Calculated properties

At the r²SCAN shifted to the HSE06 gap level, the iron phosphide FeP3 (space group P-1) shows a n(0) of 3.73, a high-frequency dielectric constant ε_∞ of 13.9, a n at 589 nm of 4.30, a Δn (long-wavelength limit) of 0.125, a birefringence (λ = 589 nm) of 0.296 and a direct-transition absorption onset at α = 1 × 10⁴ cm⁻¹ of 2.17 eV. At the r²SCAN+rVV10 level, the barium platinum gold nitride Ba2PtAuN (space group P4/mmm) (remark: metallic, and in good metals electrons carry most of the heat) shows a Pugh ratio (K/G) of 2.23, a longitudinal sound velocity of 3.49 km s⁻¹, a S-wave velocity V_S of 1.85 km s⁻¹, an average sound velocity of 2.07 km s⁻¹, a Debye temperature of 211 K and a glass limit of κ_lat of 0.47 W/mK. According to r2SCAN, the Ba-Ag compound Ba5Ag3 (space group I4/mcm) has a 5d-projected local density of states at the Fermi level per eV per barium atom of 0.89 and a 4d-projected local density of states at the Fermi level per eV per silver atom of 0.026. At the r2SCAN level, Sc4NBrCl4 (space group C2/m) shows a formation energy of -2.05 eV per atom. At the HSE06 level, Na4MgS6C6N6 (space group P-31c) shows a computed bandgap of 5.41 eV. At the r2SCAN level, InY2SbO7 (space group Imma) shows a hole eff. mass (a direction) of 0.69 m_0, a m*_h,b of 1.5 m_0 and a c-axis hole effective mass of 4.6 m_0. According to HSE06, chalcopyrite FeCuS2 has a computed bandgap of 1.58 eV. In the lab, FeCuS2 (I-42d) shows a band gap of 0.53 eV (chalcopyrite). According to r²SCAN+rVV10, CaIn3Bi4 (space group C2/m) has a ρλ along the worst axis of 22.5 ×10⁻¹⁶ Ω m².